crystal & symmetry & method & average electron effective mass [m_0] \\
\hline
Ba2SrO3 & P-3m1 & PBEsol & 0.51 \\